Calculated properties

We ran DFT (r2SCAN) on BaSrAl8 (P4/mmm) and found that its net magnetic moment μ is 0.00 μB per atom. When orthorhombic La$_2$NiOsSi$_6$ (Amm2, no. 38) is calculated with DFT-PBEsol, the net magnetic moment μ is 0.00 μB per atom. When cubic ordered Ba$_{0.25}$Sr$_{0.75}$ (Pm$\bar{3}$m, no. 221) is calculated with DFT-PBEsol, the net magnetic moment μ is 0.00 μB per atom. When TlSeCl (P2) is calculated with r2SCAN+rVV10, the net magnetic moment μ is 0.00 μB per atom. We ran DFT (r2SCAN) on tetragonal LiTlSb$_2$ (P4/mmm, no. 123) and found that its net magnetic moment μ is 0.00 μB per atom. We ran DFT (r2SCAN) on orthorhombic KPtGe (Pnma, no. 62) and found that its net magnetic moment μ is 0.00 μB per atom. We ran r2SCAN+rVV10 on CdIn2I4 (I-42m) and found that its net magnetic moment μ is 0.00 μB per atom. We ran r2SCAN+rVV10 on LiAgBr2 (Pmc21) and found that its net magnetic moment μ is 0.00 μB per atom.